Simulation summary

Crystal & Symmetry & Theory & Remark & Result \\
\hline
Ti2Fe & Cmcm & r2SCAN meta-GGA & - & cell volume per atom 14.4 Å³ per atom \\
AgTeSe$_2$ & Pmn2$_1$, #31 & r2SCAN+rVV10 & - & stiffness matrix element C$_{11}$ 39.1 GPa; stiffness matrix element C$_{12}$ 14.1 GPa; stiffness matrix element C$_{13}$ 17.7 GPa; stiffness matrix element C$_{22}$ 80.4 GPa; stiffness matrix element C$_{23}$ 31.6 GPa; stiffness matrix element C$_{33}$ 36.8 GPa \\
La$_2$Zn$_3$Al$_5$ & P$\bar{4}$m2, #115 & r2SCAN meta-GGA & - & cell volume per atom 20.2 Å³ per atom \\
FeRu$_2$Ir & Pnma, #62 & r2SCAN meta-GGA & - & density of states at the Fermi level 0.87 per eV per atom \\
Hf$_3$Rh$_2$CuZn$_3$ & P$\bar{6}$2m, #189 & r2SCAN meta-GGA & - & Hf 5d projected DOS at the Fermi level (states/eV per Hf atom) 0.83; Rh 4d projected DOS at the Fermi level (states/eV per Rh atom) 0.25; Cu 3d projected DOS at the Fermi level (states/eV per Cu atom) 0.073; Zn 3d projected DOS at the Fermi level (states/eV per Zn atom) 0.011 \\
RbSb2F7 & P21/c & r2SCAN+rVV10 & - & hole DOS effective mass 5.8 mₑ; effective density of states at the valence band edge at 300 K 3.5e+20 cm⁻³; energy separation between the two highest valence bands 0.00 eV \\
La$_2$CuS$_4$ & P2$_1$/m, #11 & r2SCAN meta-GGA & - & optical dielectric constant (real part, 633 nm) 7.2; imaginary permittivity ε″ at 633 nm 1.6 \\
Ca2Ni3Ge5 & Ibam & r2SCAN meta-GGA & - & Ca 3d projected DOS at the Fermi level (states/eV per Ca atom) 0.24; Ni 3d projected DOS at the Fermi level (states/eV per Ni atom) 0.35; Ge 4s projected DOS at the Fermi level (states/eV per Ge atom) 0.044; Ge 4p projected DOS at the Fermi level (states/eV per Ge atom) 0.28 \\
Ba$_4$PtAg$_2$ & C2/m, #12 & r2SCAN meta-GGA & - & density of states at the Fermi level 0.57 per eV per atom \\
Sc$_3$Zr$_2$N$_4$ & R$\bar{3}$m, #166 & r2SCAN meta-GGA & metallic, and in good metals electrons carry most of the heat & Pugh's ratio B/G 1.87; longitudinal speed of sound 7.47 km/s; transverse elastic wave velocity v$_t$ 4.18 km/s; Debye sound velocity v$_D$ 4.65 km/s; Debye temperature (Θ$_D$) 586 K; κ$_{min}$ 1.6 W m-1 K-1 \\
Ba$_6$PtSb$_2$N & P2$_1$/c, #14 & r2SCAN+rVV10 & - & avg. Bader vol. (Ba) 31.2 Å³; avg. Bader vol. (Pt) 40.3 Å³; avg. Bader vol. (Sb) 59.8 Å³; avg. Bader vol. (N) 20.8 Å³ \\
Sc2RuAuC & P4/mmm & r2SCAN meta-GGA & - & shortest Ru–C distance 1.93 Å; shortest Sc–C distance 2.27 Å; shortest Sc–Au distance 2.98 Å \\
SrCaMnO$_4$ & I4mm, #107 & r2SCAN+U & - & stiffness matrix element C$_{11}$ 286 GPa; stiffness matrix element C$_{12}$ 76.7 GPa; stiffness matrix element C$_{13}$ 81.6 GPa; stiffness matrix element C$_{33}$ 267 GPa; stiffness matrix element C$_{44}$ 78.1 GPa; stiffness matrix element C$_{66}$ 96.4 GPa \\
Ru$_3$AlSi$_2$ & P4/mmm, #123 & r2SCAN meta-GGA & - & Drude plasma energy ħΩ_p 6.07 eV; Fermi-surface rms average of v$_F$ 8.72 ×10⁵ m/s; figure of merit ρ$_{0λ}$ 12.8 ×10⁻¹⁶ Ω m²; minimum plasma energy ħω_p 5.91 eV; max. plasma freq. 6.15 eV; ρλ along the most favorable axis 12.4 ×10⁻¹⁶ Ω m² \\
CaScF5 & Immm & r2SCAN meta-GGA & - & average net Bader charge per Ca atom 1.72 e; average net Bader charge per Sc atom 2.26 e; average net Bader charge per F atom -0.80 e \\
C$_8$H$_{17}$BrN$_2$ & P2$_1$, #4 & r2SCAN+rVV10 & - & stiffness matrix element C$_{46}$ -0.9 GPa \\